When a Ga dangling bond (backed by three N) with added OH near the interface of Si3N4 on the polar faces of GaN (0.6 Å into the GaN from interface 1, the Ga face, (0001), of GaN against Si3N4) is calculated with HSE06 (remark: one site in one model; the site was built around H, so may be tight; a lower structure may be missing; the passivant also bonds to other atoms; its depth differs with its charge; not checked against measurements), the passivation reaction energy (negative if exothermic) exchanging atoms with O2 molecules and H2 molecules (Fermi level at mid-gap of GaN) is -3.91 eV and the passivation reaction energy (negative if exothermic) from H2O, releasing 1/2 H2 (Fermi level at mid-gap of GaN) is -1.30 eV.